Computed values

compound  symmetry  case  functional  remark  result
wurtzite InN  P63mc  +0.75% biaxial strain in the (0001) plane  PET-OMat-S (machine-learned potential)  -  lowest zone-center optical phonon frequency (negative if imaginary) 88.64 cm⁻¹
ZrTi5O8  Cmmm  -  HSE06 hybrid DFT  -  density of states within about 0.4 eV of the Fermi energy 0.252 states/eV per atom
monoclinic ScNaS2O8  C2/m  -  PBEsol+U  doubtful  electron effective mass m* 2.44 m_0
Mg2Zn3S4Se  I-4m2  -  GGA-PBEsol  -  VRH shear modulus G 22.88 GPa; Hill-averaged Young's modulus 61.63 GPa; elastic stiffness coefficient c11 110.7 GPa; elastic stiffness coefficient c12 32.59 GPa; elastic stiffness coefficient c13 56.40 GPa
In2TeS  Ima2  -  DFT-LDA  doubtful: it includes the strain energy of another functional's geometry  E_f -0.3 eV per atom
monoclinic CuNb13O33  C2/m  -  CAM-B3LYP  doubtful: the k-mesh, or the interpolation on it, may be too coarse  calculated band-gap energy 6.0 eV
rhombohedral TiSHCl  R3m  +1.6% isotropic strain within the (0001) plane  B1WC  -  calculated direct gap E_g,dir 2.314 eV
rhombohedral ordered MnClBr0.5I0.5  R3m  [0001] axis strained uniaxially by -0.5%  rev-vdW-DF2  -  electron effective mass m* 2.08 m_0
hexagonal Zr2PtPdGa2  P-6m2  -  rSCAN  -  density of states within about 0.2 eV of the Fermi energy 0.538 states/eV per atom
triclinic ordered Zn1.5Cd0.5GaNO2  P1  -  GGA-PBEsol  -  electron effective mass m* 0.12 m_0
trigonal ordered Ga0.75Al0.25Se0.5S0.5  P3m1  [1-100] axis strained uniaxially by +1.2%  rev-vdW-DF2  -  hole conductivity effective mass (directional harmonic mean) 0.355 m_0; E_strain 0.865 meV atom⁻¹; axial stress under uniaxial loading (tensile positive) 1.084 GPa
monoclinic Ga3Al3Sb2PAs3  Cm  [100] axis strained uniaxially by +3%  evGW0@PBEsol  -  calculated band-gap energy 1.3 eV
orthorhombic MnCoB2  Pmc2_1  at a pressure of 4 GPa  HSE06 hybrid DFT  doubtful: the cell isn't fully relaxed  calculated band-gap energy 0.0 eV
orthorhombic CoFeBi2O8  Cmmm  +1.5% isotropic strain within the (100) plane  MACE-MPA-0 (machine-learned potential)  -  E_strain 4.688 meV atom⁻¹; direction-averaged in-plane stress σ_ip (positive for tension) 3.878 GPa
tetragonal NaBe4As3  P4/mmm  -  HSE06 hybrid DFT  -  E_f -0.3 eV per atom
tetragonal ordered K0.25Rb0.75LiTe  I4mm  -1% isotropic strain within the (001) plane  HISS  doubtful  hole conductivity effective mass (directional harmonic mean) 0.777 m_0
Ca2MnI6  P-31m  -  r²SCAN+rVV10  -  VRH shear modulus G 8.19 GPa; Hill-averaged Young's modulus 20.48 GPa; elastic stiffness coefficient c11 36.98 GPa; elastic stiffness coefficient c12 9.80 GPa; elastic stiffness coefficient c13 5.20 GPa; elastic stiffness coefficient c33 17.91 GPa
tetragonal UPd2Ge2  I4/mmm  -  GGA-PBEsol  not the ground state  calculated band-gap energy 0.0 eV
monoclinic Ba4SiI4  C2/m  -  PET-MAD-S 1.6 (machine-learned potential)  -  VRH shear modulus G 6.32 GPa; Hill-averaged Young's modulus 15.77 GPa; Voigt-Reuss-Hill Poisson ratio ν_VRH 0.248; longitudinal sound speed in the polycrystalline material 2.136 km s⁻¹; transverse sound velocity v_t of the polycrystalline aggregate 1.236 km s⁻¹; elastic-constant Debye temperature T_D 112.1 K
trigonal Hf2TaVS8  P3m1  -  rVV10  -  calculated band-gap energy 0.0 eV
NaAlSe2  P-3m1  -  PBEsol+D3(BJ)  -  elastic-constant Debye temperature T_D 350.2 K
tetragonal TiW3Co8  P-4m2  -  HSE12  -  calculated band-gap energy 0.0 eV
CsRbCa2As2  P4mm  -  r²SCAN+D3(BJ)  doubtful: it includes the strain energy of another functional's geometry  E_f -1.1 eV per atom
tetragonal TiTa2Si2  P4/mbm  -  DFT-LDA  doubtful: it includes the strain energy of another functional's geometry  E_f -0.7 eV per atom